| Crystal | System | Method | E_form [eV/atom] |
|---|---|---|---|
| InAlSTe2 | ultrathin sheet | GGA-PBE | -0.38 |